Calculations on Pt6Si6Zr (space group P6/mmm) with TPSS yield a calculated bandgap of 0.0 eV. With SCAN, we obtain for ordered HfS0.5SeTe0.5 (space group P3m1) (ordered P3m1 structure with 20% unlike-atom pairs) a calculated bandgap of 0.0 eV. Calculations on ordered SrZr0.5Ti0.5O3 (space group P4/mmm) with DFT-r2SCAN yield a calculated bandgap of 2.8 eV. With GFN1-xTB (tight binding), we obtain for GeN4Si2 (space group P21/m) a calculated bandgap of 3.7 eV. Measurements on KTa0.5Nb0.5O3 (alloy) at ambient pressure find a band gap of 3.6 eV. Calculations on ordered KTa0.5Nb0.5O3 (space group P4/mmm) (pressurized to 4 GPa) with DFT-PBE yield a calculated bandgap of 1.7 eV. With DFT-PBEsol, we obtain for C7GeSi8 (space group Pm) a calculated bandgap of 0.0 eV. Calculations on ordered W0.5Mo0.5O3 (space group Pmm2) with PBE0@PBE yield a calculated bandgap of 2.4 eV. With revPBE, we obtain for In3ScO6 (space group R3) (on the lattice of In3GaO6) a calculated bandgap of 2.3 eV.